HfO2:Sc,W (6.25 and 3.12 cat%, respectively) in the monoclinic P21/c phase, zero stress, one Hf29Sc2WO64 special quasirandom structure (SQS)
functional: GGA-PBEsol
remark: not checked against measurements
tr(ε∞)/3: 5.05

H-transfer step from adsorbed BHF to the Mo(110) surface, BHF* → BF* + H*
functional: harmonic transition-state theory on optB88-vdW//rev-vdW-DF2
remark: the same calculation in rev-vdW-DF2 missed its lab check on barriers
base-10 logarithm of the forward reaction rate constant in s⁻¹ at 200 °C: 12.3
base-10 logarithm of the forward reaction rate constant in s⁻¹ at 300 °C: 12.4
base-10 logarithm of the forward reaction rate constant in s⁻¹ at 400 °C: 12.4
lg(k_rev/s⁻¹) at 300 °C, site-normalised, unit coverages: 10.0

antipolar orthorhombic (Pbca) HfO2 with Si on 6.25% of the cation sites, with the dopants filling adjacent cation planes in turn, normal to the polar phase's c axis, no external stress, supercell composition Hf30Si2O64
functional: HSE06 on r²SCAN+rVV10 geometries
remark: not checked against measurements
energy of the highest filled state with respect to the polar Pca2_1 phase's, with the anions as the alignment reference: 0.01 eV
lowest unoccupied level relative to that of the polar Pca21 phase, aligned at the anions: -0.23 eV

amorphous Si36N22C28H54 (SiCN:H, [H] = 39 at.%), reaction Si-H + H2S → Si-SH + H2 of one molecule with one Si-H bond, at one 1.49 Å bond picked as typical, with the attacked Si bonded to H at 1.49, N at 1.73, N at 1.78 and C at 1.95 Å, and the leaving H to 1 Si
functional: r²SCAN+rVV10
remark: this method missed its lab check on reaction energies; the glass is a bond-switching model
ΔG_rxn (25 °C, gas-phase byproduct, each gas at 1 bar): -0.01 eV
ΔG_rxn (400 °C, gas-phase byproduct, each gas at 1 bar): 0.11 eV
ΔG_rxn (900 °C, gas-phase byproduct, each gas at 1 bar): 0.22 eV

Ba-doped polar orthorhombic HfO2 (Pca2₁) with Ba on 3.12% of cation sites and charge-compensating vacancies on 1.56% of O sites, (001) film with εxx = εyy = -3% in the film plane, one Hf31BaO63 SQS supercell, all polar units switched together via the tetragonal phase
functional: GGA-PBEsol
remark: the same calculation in r2SCAN+rVV10 missed its lab check; real films switch at far lower fields
Ec (intrinsic, max. path slope, forward): 18.5 MV/cm
intrinsic coercive field for backward switching, from the steepest slope of the energy path: 10.4 MV/cm

In–N bond cleavage in In(OH)2(H2O)-NH2 (a cluster model of InN) by HCl in aqueous solution, 3 more waters included explicitly, 1 mol dm⁻³ etchant with its components already associated, metal first takes up the new ligand
functional: PBE0-D3(BJ)/SMD//B3LYP-D4
remark: this method missed its lab check; the metal has fewer neighbors than in many solids, so may react far more easily than its film; the metal may hold too few waters; ωB97M-V's barriers on metals are below measured ones
free energy of activation ΔG_act (25 °C, max. rise from reactants or any prior minimum): 43.9 kJ/mol
lg(k/s⁻¹) per bond from Eyring theory at 25 °C and c(preassociated etchant) = 1 mol/L: 5.1

hydroxylated (0001) surface of wurtzite ZnO with 5.6 bridging OH groups per nm², O atom (bonded to Mo, and to Zn of the surface) of intact adsorbed MoO2Cl2, adsorbate coverage of 0.92 per nm²
functional: PBEsol ΔSCF on r²SCAN+rVV10 geometries
remark: its lab check passed, but had no case like this; the slab has an unscreened polarization field; partly dissociated, with a bond stretched by over 18%; the slab's own field lowers the top's lines by roughly 0.2 eV against the substrate's; a bond of the surface opens
O 1s binding energy (referenced to the vacuum level of the adsorbate-free surface, calibrated to one measured line): 534.01 eV
O 1s binding energy shift relative to the substrate peak: 0.48 eV

α-alumina (R-3c), Ta_Al, charge state +2, free-carrier scattering neglected, directionally averaged
functional: PBEsol (partly with r²SCAN force constants) + T-matrix and Boltzmann transport
remark: the same calculation in r2SCAN missed its lab check on dopants that give free carriers; the defect's scattering is probably a little low; may not be converged in the phonon mesh
phonon thermal conductivity at room temperature and a defect density of 1 × 10¹⁷ cm⁻³: 36.4 W m⁻¹ K⁻¹
κL at room temperature with 1 × 10¹⁸ defects/cm³: 36.0 W m⁻¹ K⁻¹
kL (300 K, defect conc. 1e19 cm⁻³): 33.4 W m⁻¹ K⁻¹
kph (300 K, defect conc. 1e20 cm⁻³): 23.8 W m⁻¹ K⁻¹
lattice thermal conductivity at room temperature for a defect concentration of 1 × 10²¹ cm⁻³: 9.75 W m⁻¹ K⁻¹

gaseous SbBr3⁻, doublet, anion of: antimony tribromide
functional: ωB97X-D3(BJ)
Hirshfeld atomic charge of Sb: 0.18 e
algebraically smallest Hirshfeld charge of an individual bromine atom: -0.47 e
most positive stockholder (Hirshfeld) charge of any Br atom: -0.25 e
unpaired spin population on antimony from Hirshfeld analysis: 0.81
lowest spin population on an individual bromine atom from Hirshfeld analysis: 0.06
maximum Hirshfeld atomic spin population for Br: 0.07

hydrogen interstitial in melt-quenched amorphous InGaZnO4 (3 K/ps), EF = E_CBM, μ = ½E(H2)
functional: HISS
remark: a learned potential made the glass; not checked against measurements
root-mean-square deviation of the formation energy from its site average, charge +1: 0.22 eV
standard deviation of E_form across sites for q = -1 (only the hydride included at q = -1): 0.31 eV

isolated slab with 6 metal-atom layers built from bulk P21/c ZrO2 in the (100) orientation, HF coverage of 1 per 28 Å² on each side
functional: r²SCAN+rVV10
remark: not checked against measurements; sensitive to the arrangement of H; the k-mesh can miss a band edge
electron affinity from the bulk CBM, averaged over both surfaces: 4.08 eV

strontium–tin neutral-atom pair in isolation, energetically lowest electronic state obtained
functional: scalar-relativistic r²SCAN
energy spacing of the two most stable electronic configurations identified at an interatomic distance of 0.3 Å: 0.41 eV
energy spacing of the two most stable electronic configurations identified at an interatomic distance of 0.35 Å: 0.42 eV
energy spacing of the two most stable electronic configurations identified at an interatomic distance of 0.4 Å: 0.47 eV
energy spacing of the two most stable electronic configurations identified at an interatomic distance of 0.45 Å: 0.05 eV
energy spacing of the two most stable electronic configurations identified at an interatomic distance of 0.5 Å: 0.35 eV
energy spacing of the two most stable electronic configurations identified at an interatomic distance of 0.7 Å: 0.09 eV

w-aluminum nitride, O_N, charge state +1, free-carrier scattering neglected, defect concentration 1 × 10²⁰ cm⁻³
functional: r²SCAN + T-matrix and Boltzmann transport
remark: this method missed its lab check on dopants that give free carriers; the defect's scattering is probably a little low
κL (⊥ c, 300 K): 309 W m⁻¹ K⁻¹
κph(300 K) along c: 278 W m⁻¹ K⁻¹

an isolated pair of neutral Xe and Tl atoms, lowest electronic state found, head-on collision, by centre-of-mass energy
functional: scalar-relativistic MP2
remark: not checked against measurements
internuclear separation at closest approach for E = 300 eV: 1.058 Å
internuclear separation at closest approach for E = 3000 eV: 0.579 Å

SiO2 (amorphous, dried, strained exposed Si, 1.4 free OH/nm²), BCl3 adsorbed, 1.45 nm² supercell
functional: HSE06-D3(BJ)//r²SCAN+rVV10
remark: not checked against measurements; one patch of a glass that a learned potential made; the slab has a lower form
adsorption energy for molecular (undissociated) adsorption, negative if favorable: -0.66 eV

4H-silicon carbide, V_Si–V_C pair, 4H polytype, charge -3, spin 1/2, on the hexagonal site of C and the quasi-cubic site of Si, about Cs symmetry, nucleus: Si with 3 C at 1.87 to 1.90 Å, with the most spin
functional: PBEsol on HSE06 geometries
remark: the isotropic part lacks core polarization
²⁹Si isotropic hf coupling (Axx + Ayy + Azz)/3: -325 MHz
anisotropic ²⁹Si hyperfine constant b (A∥ = a + 2b): -41.2 MHz

the reaction CNH* → NH* + C* on Si-terminated C54-TiSi2(111)
functional: rev-vdW-DF2
remark: not checked against measurements; the surface itself rearranges
energy of reaction with all species adsorbed separately: -1.07 eV

an O vacancy in amorphous In-Ga-Zn oxide (In:Ga:Zn = 3:1:2), 168-atom sample no. 3
functional: HSE06 (relaxed in HSE06) + transition-state theory with r²SCAN prefactors
remark: a learned potential made the glass; not checked against measurements; corrected for the glass's own relaxation
log D (base 10, D in cm²/s) for the +2 charge state at 100 °C: -20.5
log D (base 10, D in cm²/s) for the +2 charge state at 200 °C: -16.4
log D (base 10, D in cm²/s) for the +2 charge state at 300 °C: -13.7
log D (base 10, D in cm²/s) for the +2 charge state at 400 °C: -11.9

Pt (Fm-3m), intrinsic stacking fault on (111), under 2% tensile biaxial strain in the plane
functional: RPBE on r²SCAN geometries
remark: not checked against measurements
fault energy per unit area: 335 mJ/m²

Yb-doped polar orthorhombic HfO2 (Pca2₁) with Yb on 6.25% of cation sites and charge-compensating vacancies on 1.56% of O sites, no applied stress, one quasirandom Hf30Yb2O63 supercell, single-domain homogeneous reversal, Pbcm-mediated, O crossing from one side of the cation planes to the other
functional: GGA-PBEsol
remark: not checked against measurements
ΔEsw (switching barrier): 167.7 meV per formula unit
energy difference between the reversed and initial states at fixed dopant positions: 2.5 meV per formula unit
spontaneous polarization Ps (half the switched charge along c): 67.0 μC/cm2

tetragonal (P42/nmc) HfO2 with Ti on 6.25% of the cation sites, clamped to the polar phase's (111) plane at -1% biaxial strain, in its own lowest orientation, one quasi-random Hf30Ti2O64 cell
functional: GGA-PBEsol
remark: the same calculation in r2SCAN+rVV10 missed its lab check; the tetragonal cell is distorted, and is tetragonal only on average; linear only in small fields
mean static dielectric constant at fixed strain: 34.7
out-of-plane static permittivity at fixed strain, fourfold axis about 55° from the film normal: 31.9
smallest eigenvalue of the static εr tensor at zero strain change: 19.4
intermediate principal clamped static permittivity ε^S: 37.1
highest principal component of the static clamped-strain permittivity: 47.6

a-In–Ga–Zn–O with cation ratio In:Ga:Zn = 1:3:6, Ga atom (neighbours O at 1.83, 1.87 and 1.88 Å; nearest metal Ga at 2.90 Å; 4.12 Å from the defect) with the most spin in its sphere at an O vacancy holding one H (charge 0; as H on metal; the missing O was bonded to 1 Ga and 3 Zn; nearest metals Ga at 1.8 Å, Zn at 1.9 Å, Zn at 2.2 Å, Zn at 2.7 Å and Zn at 3.3 Å)
functional: HSE06 on r²SCAN geometries
remark: not checked against measurements; a learned potential made the glass; this method's Ga and In couplings were 30 to 70% too small in two measured radicals; the isotropic part lacks core polarization; this form is never the stable one in HSE06
Ga-69 isotropic HFCC: 2553 MHz
⁶⁹Ga hyperfine tensor eigenvalue closest to zero: 2470 MHz
intermediate-magnitude principal value of the ⁶⁹Ga hyperfine tensor: 2471 MHz
gallium-69 principal hyperfine parameter A of largest magnitude: 2718 MHz

am-Ga2O3, O atom (neighbours Ga at 1.82 Å (which has 4 O), Ga at 1.83 Å (4 O), Ga at 1.85 Å (4 O)), defect-free quenched configuration #3
functional: HSE06 ΔSCF on r²SCAN geometries
remark: not checked against measurements; a learned potential made the glass
ΔBE(O 1s) relative to the O mean in the defect-free film: 0.47 eV

gas-phase oxidative addition of CH3OH to Rh(acac) to form RhH(CH3O)(acac), acac: acetylacetonate
functional: PW6B95-D3(BJ)//ωB97X-D3(BJ)
remark: the same calculation in ωB97M-V missed its lab check on activation energies; a ground state's spin is unsure
TS enthalpy relative to isolated reactants (triplet surface, T = 298 K): 46.7 kJ/mol